{"compound": "La2O2(O2)", "space_group": "No. 12", "system": "positive charge carriers (holes)", "method": "HSE06 + spin-orbit coupling", "absolute Seebeck coefficient S(T = 900 K) at doping level N = 1e+18 cm⁻³ [μV/K]": 870, "absolute Seebeck coefficient S(T = 900 K) at doping level N = 1e+19 cm⁻³ [μV/K]": 672, "absolute Seebeck coefficient S(T = 900 K) at doping level N = 1e+20 cm⁻³ [μV/K]": 474, "absolute Seebeck coefficient S(T = 900 K) at doping level N = 1e+21 cm⁻³ [μV/K]": 277}
{"compound": "LiTa3O8", "space_group": "C2/c", "system": "interstitial O, in the growth that favours it most", "method": "r²SCAN with HSE06 band edges", "charge-state +3 formation energy (EF at the VB maximum) [eV]": -0.68, "charge-state +2 formation energy (EF at the VB maximum) [eV]": 0.10, "charge-state +1 formation energy (EF at the VB maximum) [eV]": 1.17, "charge-state 0 formation energy (EF at the VB maximum) [eV]": 2.98, "charge-state -1 formation energy (EF at the VB maximum) [eV]": 5.97, "charge-state -2 formation energy (EF at the VB maximum) [eV]": 7.69}
{"compound": "SrCd2P2 (strontium cadmium phosphide)", "space_group": "No. 164", "method": "HSE06 + spin-orbit coupling", "intrinsic Saa(900 K) [μV/K]": -479, "Seebeck coefficient Sc of the undoped material at 900 K [μV/K]": -78}
{"compound": "Cu2GeS3", "space_group": "No. 44", "method": "r2SCAN", "rms atomic displacement of copper per Cartesian direction at 298 K [Å]": 0.118, "rms atomic displacement of germanium per Cartesian direction at 298 K [Å]": 0.086, "rms atomic displacement of sulfur per Cartesian direction at 298 K [Å]": 0.091}
{"compound": "PtS(101)/SiO2(001) [P41212] stack", "method": "r²SCAN+rVV10", "work of separation [J m⁻²]": 0.65, "interfacial dipole energy [eV]": 0.14}
{"compound": "GaN with an a-Ti0.8Nd0.2O1.9 overlayer", "method": "r2SCAN", "remark": "a learned potential made the glass", "insulator density [g/cm^3]": 4.117, "electronic contribution to the insulator's dielectric constant": 4.472}
{"compound": "Hg3MnBr8", "space_group": "R-3m", "method": "r²SCAN + spin-orbit coupling", "μ_orb of Mn (spins ∥ a) [Bohr magnetons]": 0.013, "orbital moment μL of Mn for spins parallel to [0.50 1 −0.14] [Bohr magnetons]": 0.013}
{"compound": "Au2GeBr6", "space_group": "No. 15", "system": "gold-197 Mössbauer spectra", "method": "r²SCAN+rVV10", "quadrupolar splitting for Au [mm/s]": -2.82, "Vzz at the Au nucleus [×10²¹ V/m²]": -26.5, "quadrupole asymmetry parameter for gold": 0.12}
{"compound": "Sc12Co6Te (scandium cobalt telluride)", "space_group": "No. 204", "method": "r2SCAN", "mean spins by Hirshfeld partitioning (Co) [μB]": 0.53}
{"compound": "CoAuSb2 (cobalt gold antimonide)", "space_group": "No. 164", "method": "r²SCAN + spin-orbit coupling", "mL(Co) with spins along the c direction [Bohr magnetons]": 0.028, "μ_orb of Co (spins ∥ a) [Bohr magnetons]": 0.041}
{"compound": "Cu2HgSnTe3Se", "space_group": "No. 8", "method": "r²SCAN+rVV10", "u_rms(Sn) along a at 298 K [Å]": 0.115, "square root of the b-axis mean-square displacement of Sn at 298 K [Å]": 0.115, "rms vibrational amplitude of tin in the c direction at 298 K [Å]": 0.109, "u_rms(Te) along a at 298 K [Å]": 0.118, "square root of the b-axis mean-square displacement of Te at 298 K [Å]": 0.116, "rms vibrational amplitude of tellurium in the c direction at 298 K [Å]": 0.117}
{"compound": "CsK2Au3As2 (cesium potassium gold arsenide)", "space_group": "No. 166", "method": "r²SCAN+rVV10", "Vzz at the Au nucleus [×10²¹ V/m²]": -45.3, "quadrupole asymmetry parameter for gold": 0.09, "magnitude of the Au quadrupole coupling constant [MHz]": 599, "highest-frequency Au NQR line [MHz]": 300}
{"compound": "Ba2Ag2CoO2Se2", "space_group": "No. 139", "method": "r²SCAN shifted to the HSE06 gap", "ordinary index no at 589 nm (E ⊥ c)": 2.68, "RI at 589 nm (along c)": 2.93}
{"compound": "RbKHgCl4 (rubidium potassium mercury chloride)", "space_group": "No. 11", "method": "r²SCAN+rVV10", "Vzz at the Hg nucleus [×10²¹ V/m²]": 10.2, "quadrupole asymmetry parameter for mercury": 0.17, "magnitude of the Hg quadrupole coupling constant [MHz]": 95.8, "highest-frequency Hg NQR line [MHz]": 48.1}
{"compound": "MnAuSb (manganese gold antimonide)", "space_group": "No. 216", "system": "gold-197 Mössbauer spectra", "method": "r2SCAN", "quadrupolar splitting for Au [mm/s]": -0.05, "Vzz at the Au nucleus [×10²¹ V/m²]": -0.47, "quadrupole asymmetry parameter for gold": 0.36}
{"compound": "NaOsCl5 (sodium osmium chloride)", "space_group": "No. 15", "system": "osmium-189 Mössbauer spectra", "method": "r²SCAN+rVV10", "Os Mössbauer quadrupole coupling constant e²qQ [mm/s]": -13.47, "Vzz at the Os nucleus [×10²¹ V/m²]": -18.9, "quadrupole asymmetry parameter for osmium": 0.60}